First-principles data

| Compound | Space group | Functional | Formation energy [eV/atom] |
|---|---|---|---|
| BaCe$_2$N$_4$Zr | Cmmm | r2SCAN meta-GGA | -1.51 |
| AuLi$_4$ | I4/m | r²SCAN+rVV10 | -0.28 |
| BaNiO2 | Cmcm | r²SCAN+U+rVV10 | -2.01 |
| Au$_2$K$_6$O$_2$Pb | Fd-3m | r²SCAN+rVV10 | -0.79 |
| Al$_2$N$_4$Sr$_3$ | Pnna | r2SCAN meta-GGA | -1.22 |
| HfPt$_6$Sn | P4/mmm | r2SCAN meta-GGA | -0.78 |
| GeLa$_3$Te$_2$ | C2/m | r²SCAN+rVV10 | -1.66 |
| S$_4$Se$_4$TlV$_4$ | Cm | r2SCAN meta-GGA | -0.94 |